Crystal & Case & Method & r(Ge–Si_leaving) [Å] & Absolute value of the imaginary frequency [cm-1] & Interatomic distance r(Ge-O) for the developing bond [Å] & Angle θ between the incipient bond and the bond to the leaving group (LG) [°] \\
\hline
fifth transition state in the aqueous oxidation of the Ge-Si bond of GeH(OH)2-SiH3 (a cluster model of SiGe) by H2O2 with HF & 3 further explicit waters, etchant at 1 mol/L, its parts already together, multistep oxidation; at this point: Ge-O forms, O-O breaks and 3 H transfers & B3LYP-D4/C-PCM & 3.123 & 464 & 2.328 & 33 \\